DFT-r2SCAN gives intermetallic LaNiIn (Pnma, No. 62) a 450 nm reflectance of 53 %, a 550 nm reflectance of 56 %, a 633 nm reflectance of 53 % and a 650 nm reflectance of 53 %.
r²SCAN+rVV10 gives the gallium tin telluride GaSn4Te5 (Immm, No. 71) a CIELAB lightness L* of 88, an a* coordinate in CIELAB color space of 3, a CIE b* of 4 and a chroma C* of 5.
DFT-r2SCAN predicts that intermetallic Zr5TaFe4 (P4/mmm, No. 123) has a mean Bader charge on zirconium atoms of 1.16 e, a mean Bader charge on tantalum atoms of -0.84 e and a mean Bader charge on iron atoms of -1.23 e.
DFT-r2SCAN gives CaCu8In3 (R3m) a mean Bader charge on calcium atoms of 1.31 e, a mean Bader charge on copper atoms of -0.26 e and a mean Bader charge on indium atoms of 0.26 e.
DFT-r2SCAN predicts that intermetallic CoRh5 (P4/mmm, No. 123) has a number of electrons in occupied 3d states per Co atom of 7.6, a centre of gravity of the occupied Co 3d states with respect to the Fermi energy of -3.00 eV, a number of electrons in occupied 4d states per Rh atom of 8.2 and a centre of gravity of the occupied Rh 4d states with respect to the Fermi energy of -3.08 eV.
DFT-HSE06 predicts that the americium zirconium oxide Am4Zr3O12 (P-1, No. 2) has a calculated band gap Eg of 2.92 eV.
DFT-r2SCAN gives intermetallic BaRh2Ga (R-3m, No. 166) a CIELAB lightness L* of 73, an a* coordinate in CIELAB color space of -2, a CIE b* of 1 and a chroma C* of 2.
DFT-r2SCAN gives the sodium silver rhodium chloride NaAgRhCl6 (P-31c, No. 163) a nearest-neighbour Rh–Cl distance of 2.34 angstrom, a nearest-neighbour Na–Cl distance of 2.69 angstrom and a nearest-neighbour Ag–Cl distance of 2.70 angstrom.
r²SCAN+SOC predicts that the thallium scandium tin selenide Tl2Sc2SnSe6 (C2/m, No. 12) has a spin splitting ΔEVB of 0.00 meV, a linear-in-k valence-band spin-splitting parameter of 0.00 eV Å, a conduction-band spin splitting Δc of 0.00 meV and a spin-splitting strength α in the conduction band of 0.00 eV Å.
r²SCAN+rVV10 predicts that the cesium yttrium indium telluride CsYInTe3 (P2_1/m, No. 11) has a number of electrons in occupied 5p states per Cs atom of 6.0, a centre of gravity of the occupied Cs 5p states with respect to the Fermi energy of -8.73 eV, a number of electrons in occupied 4d states per Y atom of 1.9, a number of electrons in occupied 5s states per In atom of 1.3, a centre of gravity of the occupied In 5s states with respect to the Fermi energy of -4.98 eV and a number of electrons in occupied 5p states per In atom of 1.8.
r²SCAN+U predicts that Li4MnNb2O12W (P1, No. 1) has an E_f of -2.51 eV atom⁻¹.
DFT-r2SCAN gives intermetallic LaAgGa (Imm2, No. 44) a plasma frequency ωp of 2.59 eV, an rms band velocity at the Fermi level of 3.67 ×10⁵ m/s, a ρ0λ product of 29.6 ×10⁻¹⁶ Ω m², a smallest principal plasma frequency of 2.36 eV, a plasma frequency along the direction where it is highest of 2.83 eV and a best-axis ρλ of 26.0 ×10⁻¹⁶ Ω m².
r²SCAN+rVV10 gives the silver scandium hafnium telluride Ag3Sc3HfTe8 (R-3m, No. 166) a number of electrons in occupied 4d states per Ag atom of 9.9, a centre of gravity of the occupied Ag 4d states with respect to the top of the valence band of -4.18 eV, a number of electrons in occupied 3d states per Sc atom of 1.7, a centre of gravity of the occupied Sc 3d states with respect to the top of the valence band of -2.63 eV, a number of electrons in occupied 5d states per Hf atom of 2.7 and a number of electrons in occupied 5s states per Te atom of 1.8.
DFT-r2SCAN predicts that intermetallic Sr3Sn5 (Cmcm, No. 63) has a mean Sr Bader volume of 21.4 Å3 and a mean Sn Bader volume of 38.0 Å3.
DFT-HSE06 gives intermetallic Mg2Au6Zn (P4_2/mnm, No. 136) a calculated band gap Eg of 0.00 eV.
DFT-r2SCAN predicts that AgNiSe3 (C2/m) has an Ag-site Vzz of 6.32 ×10²¹ V/m², an EFG asymmetry (Ag) of 0.19, a Ni-site Vzz of 1.99 ×10²¹ V/m², an EFG asymmetry (Ni) of 0.14, an unsigned quadrupole coupling constant (QCC) of Ni of 7.80 MHz and a maximum nickel nuclear quadrupole resonance (NQR) frequency of 3.91 MHz.
r²SCAN+U predicts that Sr5Fe4MoO15 (C2/m) has a mean Bader charge on strontium atoms of 1.64 e, a mean Bader charge on iron atoms of 1.94 e, a mean Bader charge on molybdenum atoms of 2.89 e and a mean Bader charge on oxygen atoms of -1.26 e.
DFT-r2SCAN predicts that the barium silver aluminum germanide Ba2Ag3AlGe4 (P-4m2, No. 115) has a real part of the relative permittivity at 633 nm of 4.7 and an imaginary part of the dielectric function at 633 nm of 12.
DFT-r2SCAN predicts that the magnesium cobalt germanide MgCo4Ge6 (I-42m, No. 121) has a N_3d(EF) of Co in states/(eV·Co atom) of 0.43, a N_4s(EF) of Ge in states/(eV·Ge atom) of 0.021 and a N_4p(EF) of Ge in states/(eV·Ge atom) of 0.14.
r²SCAN+rVV10 gives As8Se3 (R-3m, No. 166) a CIELAB lightness L* of 81, an a* coordinate in CIELAB color space of -1, a CIE b* of -3 and a chroma C* of 3.
r²SCAN+SOC predicts that the rubidium bismuth beryllium chloride RbBiBe2Cl8 (R-3, No. 148) has a spin splitting ΔEVB of 0.00 meV, a linear-in-k valence-band spin-splitting parameter of 0.00 eV Å, a conduction-band spin splitting Δc of 0.00 meV and a spin-splitting strength α in the conduction band of 0.00 eV Å.
DFT-HSE06 predicts that the rubidium silver palladium fluoride Rb2AgPdF6 (Fm-3m, No. 225) has a calculated band gap Eg of 0.00 eV.
DFT-r2SCAN gives the scandium copper germanide ScCuGe (Pnma, No. 62) a CIELAB lightness L* of 77, an a* coordinate in CIELAB color space of 0.00, a CIE b* of 5 and a chroma C* of 5.
r²SCAN+SOC predicts that BBaCaFO3 (Cm, No. 8) has a spin splitting ΔEVB of 0.00 meV and a conduction-band spin splitting Δc of 0.00 meV.
r²SCAN+rVV10 predicts that the thallium indium fluoride TlInF2 (P4mm, No. 99) has a calculated minimum vertical gap between the valence and conduction bands of 1.31 eV and a calculated Eg^SOC of 0.25 eV.
DFT-r2SCAN gives BaAu(SeO3)2 (C2/c) a ΔE_hull of 94 meV per atom, a cohesive energy Ec of 4.00 eV atom⁻¹, a mass per unit volume of 5.47 g/cc and a DFT+SOC formation energy of -1.241 eV atom⁻¹.
r²SCAN+rVV10 predicts that AsSbSr (Cm, No. 8) has a N_4d(EF) of Sr in states/(eV·Sr atom) of 0.12, a N_5s(EF) of Sb in states/(eV·Sb atom) of 0.006, a N_5p(EF) of Sb in states/(eV·Sb atom) of 0.16, a N_4s(EF) of As in states/(eV·As atom) of 0.008 and a N_4p(EF) of As in states/(eV·As atom) of 0.16.
DFT-r2SCAN gives Ca2Pt2Al3Sn (Cm) a number of electrons in occupied 5p states per Sn atom of 3.1 and a centre of gravity of the occupied Sn 5p states with respect to the Fermi energy of -3.12 eV.
DFT-r2SCAN gives BiK2O8PW (Ibca, No. 73) a mean K Bader volume of 20.9 Å3, a mean Bi Bader volume of 16.1 Å3, a mean W Bader volume of 12.1 Å3, a mean P Bader volume of 2.8 Å3 and a mean O Bader volume of 17.7 Å3.
DFT-r2SCAN gives the magnesium aluminum oxide MgAl6O10 (Cm, No. 8) a bulk modulus K of 207 GPa.
r²SCAN+rVV10 gives As2K8Po (Immm, No. 71) a smallest potassium–potassium separation d_min of 3.37 angstrom, a nearest-neighbour K–As distance of 3.38 angstrom and a nearest-neighbour K–Po distance of 3.59 angstrom.
DFT-r2SCAN gives TiCrGe (Pnma) an antiferromagnetic ordering temperature of 1410 K, a mean-field ordering temperature of 2060 K, an asymptotic Curie temperature of -1550 K, a magnon energy bandwidth of 527 meV, a max. magnon speed of 170 km/s and a slowest magnon speed of 140 km/s.